r2SCAN+rVV10 predicts that a neutral H vacancy (site 3 of 4) in H₄MnPO₅F in No. 2 (24-atom cell) has a net spin magnetic moment per cell of 9 μB and a maximum atom-resolved spin moment of 4.391 μB.
r2SCAN meta-GGA gives a substitutional Br impurity at the O site (next to 1 Cu) in distrontium cuprate in No. 71 (1 in 15) a ΔE_sub of 2.7 eV.
PET-OMat-S (machine-learned potential) gives Ti₂WCo in No. 65 a K_0 of 175 GPa.
DFT (PBEsol) predicts that the ordered Ga₀.₅Al₀.₅N (010) surface in No. 33 (15.7 Å film) has an ionization potential of 6.0 eV.
HSE06 hybrid DFT predicts that a substitutional P impurity at the Al site in rhombohedral BiAlO₃ (1 in 8) has a computed maximum gap around the Fermi energy of 2.795 eV and a computed HOMO-LUMO gap of 2.795 eV.
r2SCAN+D3(BJ)-ATM predicts that the ZrPdGe (001) surface in No. 62 (7.7 Å film) has a surface energy γ of 2.4 J/m2.
DFT (PBEsol) predicts that the CrAg₈ (001) surface in No. 139 (6.1 Å film) has a work function φ of 4.4 eV.
HSE06 hybrid DFT gives BaRhPd₂Ga₄ in No. 166 a computed band gap of 0.0 eV.